DFT results

Task: estimate the HSEsol result for a neutral Se vacancy (site 2 of 2) in Mo2SSe2Te (P3m1) (24-atom cell).
Answer: theoretical widest gap near the Fermi level 0.415 eV and theoretical gap between filled and empty levels 0.415 eV

Task: estimate the AM05 result for neutral antisite Zr on the Pb sublattice (ZrPb) (site 2 of 2) in Pb₃ZrTi₂O₉ (Pmm2) (periodic cell with 30 atoms).
Answer: theoretical widest gap near the Fermi level 2.945 eV and theoretical gap between filled and empty levels 0.000 eV